r2SCAN+rVV10 predicts that the etch step (*N)3Si(NH2) + HF(g) + NH3(g) → (*N)3SiF + NH3(g) + NH3(g) (HF replacing NH2, with NH3 as the proton's relay) on amorphous Si3N4 with 4.3 NH2 and 4.3 NH per nm² (at the Si that starts bonded to N at 1.72, N at 1.75, N at 1.77 and N at 1.77 Å, whose 1.72 Å bond breaks, 1.16 nm² cell) (remark: a lower adsorbed state, with the proton already passed, may exist; a proton is already shared or passed in the adsorbed state; one patch of a glass that a learned potential made; one site of one small amorphous model; the surface is metastable, as it has a lower form) has a zero-point vibrational energy (ZPVE) correction to the barrier height from the adsorbed state of -0.03 eV and a zero-point correction ΔE_ZPE to the adsorption energy of the co-adsorbed reactant pair of 0.20 eV.